Calculated properties

r²SCAN gives Mn₃Pt [P4̄m2] (biaxially strained by +1.5% in the (100) plane) a total magnetic moment per atom of 0.00 μ_B/atom.
GGA-PBEsol predicts that TiMn₂In [P4/mmm] (remark: doubtful) has a total magnetic moment per atom of 0.77 μ_B/atom.
r²SCAN predicts that Cu2CoSnS4 [Fmm2] has a total magnetic moment per atom of 0.00 μ_B/atom.
HSE gives MnNiP [P4/nmm] a total magnetic moment per atom of 1.03 μ_B/atom.
HSE gives LiRuC₂O₆ [R3̄] a total magnetic moment per atom of 0.10 μ_B/atom.
LAK predicts that InMn₂Rh₃ [P4/mmm] has a total magnetic moment per atom of 1.54 μ_B/atom.
BEEF-vdW gives VCrPt₆ [P4/mmm] (biaxially strained by +1.5% in the (001) plane) a total magnetic moment per atom of 0.50 μ_B/atom.
optB86b-vdW gives Ta₂MnSe₄ [C2/m] (magnetic configuration: parallel) a total magnetic moment per atom of 0.65 μ_B/atom.
MS1 gives Ta₂Co₃NiSi₄ [C222] a total magnetic moment per atom of 0.07 μ_B/atom.
r²SCAN gives LaScPtFeZn₄ [Amm2] a total magnetic moment per atom of 0.26 μ_B/atom.
GGA-PBEsol gives Co₁₀NiPtAl₄ [Imm2] (ε_[100] = -1.5%, uniaxial) a total magnetic moment per atom of 0.80 μ_B/atom.
rev-vdW-DF2 predicts that V2CrS4Se2 [P3m1] has a total magnetic moment per atom of 0.16 μ_B/atom.